We ran r2SCAN+U on KUPuCl6 (space group P-31c, #163) and found that its formation energy from the elements is -2.26 eV atom⁻¹.

When V9Cu (space group Cmmm, #65) is calculated with r2SCAN, the ⟨V_Bader⟩(V) is 13.0 Å^3 and the ⟨V_Bader⟩(Cu) is 14.0 Å^3.

We ran r2SCAN shifted to the HSE06 gap on Na3O(OH) (space group Ima2, #46) and found that its direct-transition absorption onset at α = 1 × 10⁴ cm⁻¹ is 2.82 eV, its calculated blueshift of the absorption onset from the bandgap is 0.07 eV, its direct-transition absorption onset at α = 10 × 10⁴ cm⁻¹ is 3.47 eV, its direct optical absorption coefficient α at λ = 589 nm is 0.00 per μm and its ideal solar cell efficiency η (thickness L = 0.5 μm, direct absorption) is 6.5 %.

We ran r2SCAN on Hf2SeS2 (space group Immm) and found that its plasma energy is 4.82 eV, its RMS Fermi velocity is 6.84 ×10⁵ m/s, its resistivity–mean free path product (ρλ) is 15.1 ×10⁻¹⁶ Ω m², its minimum plasma energy ħω_p is 2.77 eV, its maximum plasma frequency is 6.44 eV and its resistivity–mean free path product along the best axis is 9.24 ×10⁻¹⁶ Ω m².

We ran r2SCAN on SrMgAl4 (space group P6/mmm) and found that its width of the hyperbolic region is 0.00 eV and its average imaginary part of the interband relative permittivity (800–2500 nm) is 19.

When Bi3O4F (space group C2/c, #15) is calculated with r2SCAN, the ⟨V_Bader⟩(Bi) is 21.1 Å^3, the ⟨V_Bader⟩(O) is 15.0 Å^3 and the ⟨V_Bader⟩(F) is 17.6 Å^3.

We ran r2SCAN shifted to the HSE06 gap on SrLuCuSe2S (space group Cmcm, #63) and found that its refractive index n along [100] at λ = 589 nm is 2.73, its refractive index for 589 nm light polarised parallel to the b-axis is 2.66 and its refractive index at 589 nm for light polarized along c is 2.69.

We ran r2SCAN on Na3PS3 (space group P213) and found that its valence-band separation E_v1 − E_v2 is 0.00 eV.